Calculated properties

formula	system	functional	remark	energy relative to the polar Pca21 film [meV per formula unit]
polar o-HfO2 with 6.25% of the cations replaced by Si	lattice-matched to the polar phase's (111) plane under +1% biaxial strain, own minimum-energy orientation, cation disorder from a single Hf30Si2O64 SQS	r²SCAN	not checked against measurements	0.0
HfO2 + 6.25 at.% Al (cation basis), orthorhombic Pbca, antipolar, with 1.56% of O sites empty to balance the dopant charge	lattice-matched to the polar phase's (001) plane under +2% biaxial strain, own minimum-energy orientation, cation disorder from a single Hf30Al2O63 SQS	DFT-LDA	not checked against measurements	-4.2
HfO2:Ba (3.12 cat%) in the monoclinic P21/c phase with compensating V_O on 1.56% of sites	lattice-matched to the polar phase's (001) plane under -3% biaxial strain, own minimum-energy orientation, cation disorder from a single Hf31BaO63 SQS	r²SCAN	not checked against measurements	-37.3
antipolar o-ZrO2 (Pbca) with Ti substituted at 6.25% of the cation sites	lattice-matched to the polar phase's (001) plane under -2% biaxial strain, own minimum-energy orientation, cation disorder from a single Zr30Ti2O64 SQS	GGA-PBEsol	not checked against measurements	-32.7
polar o-Hf0.5Zr0.5O2 with 6.25% of the cations replaced by La and 1.56% of the O sites left vacant as compensation	lattice-matched to the polar phase's (111) plane under -2% biaxial strain, own minimum-energy orientation, cation disorder from a single Hf15Zr15La2O63 SQS	r2SCAN+rVV10	not checked against measurements	0.0
antipolar orthorhombic (Pbca) HfO2 with Mg on 3.12% of the cation sites and compensating vacancies on 1.56% of the O sites	clamped to the polar phase's (001) plane at -3% biaxial strain, in its own lowest orientation, one quasi-random Hf31MgO63 cell	r2SCAN+rVV10	not checked against measurements	-91.7
Ce-doped orthorhombic Pbcn Hf0.5Zr0.5O2 with 6.25% of cation sites doped	lattice-matched to the polar phase's (001) plane under 0% biaxial strain, own minimum-energy orientation, cation disorder from a single Hf15Zr15Ce2O64 SQS	r2SCAN+rVV10	not checked against measurements	100.1
polar orthorhombic (Pca21) ZrO2 with Sr on 3.12% of the cation sites and compensating vacancies on 1.56% of the O sites	clamped to the polar phase's (111) plane at -1% biaxial strain, in its own lowest orientation, one quasi-random Zr31SrO63 cell	HSE06 on r2SCAN+rVV10 geometries	not checked against measurements	0.0